Computed values

| Compound | Space group | Case | Method | Result |
|---|---|---|---|---|
| Fe7NiB4 | Amm2 | - | LDA | density of states N(E) averaged over approximately EF ± 0.4 eV 0.948 states/eV per atom; spin polarisation near the Fermi level -13.29 %; maximum spin magnetic moment on a single atom 1.826 μB |
| ScInN2 | Cm | - | PET-MAD-S 1.6+D3(BJ) (machine-learned potential) | ΔEf -1.15 eV/atom |
| TiVNb2O8 | Immm | - | PBEsol | density of states N(E) averaged over approximately EF ± 0.4 eV 0.466 states/eV per atom; spin polarisation near the Fermi level 50.69 %; maximum spin magnetic moment on a single atom 1.637 μB; alloy formation enthalpy from the Cmmm parent compounds VNbO4 and TiNbO4 -7.775 meV per atom |
| Au2AgSn | Cmcm | (001) surface, 4.9 Å film | PBEsol | workfunction 4.61 eV |
| YNbV5Sn6 | Cmm2 | - | PBEsol | density of states N(E) averaged over approximately EF ± 0.4 eV 0.649 states/eV per atom |
| TaNbCN | R3m | - | MACE-MPA-0 (machine-learned potential) | cell volume per atom 11.2 Å³ per atom |
| TiSiC2 | P63mc | - | PBE | calculated largest energy gap near the Fermi level 1.027 eV; calculated energy of the lowest unoccupied state relative to the highest occupied state 1.027 eV |
| MoSe2 | - | sheet | PBEsol | E_vac − E_CBM 3.79 eV |
| CsNa2BO3 | - | (100) film, approx. thickness 9 Å, Se instead of the outermost O | r2SCAN | E_vac − E_CBM 1.35 eV |
| Li2Ga2S3O | Pc | - | SevenNet-0 (machine-learned potential) | cell volume per atom 17.9 Å³ per atom |
| GaAl2P3(010) surface | Cc | t_film = 5.8 Å | PBE | E_vac − E_CBM 5.12 eV |
| Ti2CN | R-3m | neutral N vacancy, 28-atom cell | LDA | density of states N(E) averaged over approximately EF ± 0.4 eV 0.295 states/eV per atom |
| InGa4As3Sb2 | Cm | (010) surface, 6.3 Å film | LDA | IP 4.91 eV |
| monoclinic Nb6C5(110) surface | - | t_film = 9.1 Å | PBEsol | density of states N(E) averaged over approximately EF ± 0.2 eV 0.509 states/eV per atom |
| cotunnite-type SnCl2 | Pnma | O substituting for Cl (3-fold site), 1 in 16 | LDA | net spin magnetic moment per cell 1 μB; maximum spin magnetic moment on a single atom 0.317 μB |
| TiSiN2O | P1 | neutral Si-on-Ti antisite, 30-atom cell, from the pure elements | LDA | defect formation energy 0.37 eV |